monoclinic Ba2BiTaO6 by r2SCAN -> shortest Ta–O distance 2.00 Å, shortest Bi–O distance 2.34 Å, shortest Ba–O distance 2.70 Å
CaAu7Ga2Sn2 in Cmmm, #65 by r2SCAN -> shortest Au–Ga distance 2.65 Å, shortest Au–Sn distance 2.77 Å, shortest Ca–Au distance 3.02 Å
BaMgGa in Pnma, #62 by r2SCAN -> shortest Mg–Ga distance 2.90 Å, shortest Ba–Ga distance 3.46 Å
Rb2CaZn2O4 in C2/m, #12 by r2SCAN -> shortest Zn–O distance 1.90 Å, shortest Ca–O distance 2.35 Å, shortest Rb–O distance 2.99 Å